With DFT (r2SCAN), we obtain for a neutral vacant gallium site (Vac$_\text{Ga}$) (site 4 of 6) in Ga$_{6}$PSb$_{5}$ (P3m1) (36-site supercell, all Δμ = 0 relative to the elemental phases) (remark: doubtful) a formation energy of 2.24 eV.